First-principles data

| Crystal | Space group | Method | Result |
|---|---|---|---|
| ordered Sn0.5Si0.25Ge0.25O2 | Pm | PBE | average distance d_avg from Si to the 6 nearest atoms 1.862 Å; average distance d_avg from Ge to the 6 nearest atoms 1.942 Å |
| TiSi3O8 | C222 | PBEsol | average distance d_avg from Si to the 6 nearest atoms 1.796 Å |
| ordered Sn0.25Si0.75O2 | Immm | r2SCAN | average distance d_avg from Si to the 6 nearest atoms 1.815 Å |
| HfZrTiSiO8 | Imm2 | PBEsol | average distance d_avg from Si to the 6 nearest atoms 1.837 Å |
| ordered Sn0.5Si0.5Se2 | P21/c | PBEsol | average distance d_avg from Si to the 6 nearest atoms 2.513 Å |
| SnSi2HfO8 | Pmmm | PBEsol | average distance d_avg from Si to the 6 nearest atoms 1.841 Å |
| SiGeO4 | P21/c | PBE | average distance d_avg from Si to the 6 nearest atoms 1.813 Å |
| ordered Sn0.5Si0.5O2 | Pnc2 | PBEsol | average distance d_avg from Si to the 6 nearest atoms 1.844 Å |
| ordered Sn0.25Si0.5Ge0.25O2 | P-1 | r2SCAN | average distance d_avg from Si to the 6 nearest atoms 1.808 Å |
| SnSiGe2O8 | Immm | PBEsol | average distance d_avg from Si to the 6 nearest atoms 1.833 Å |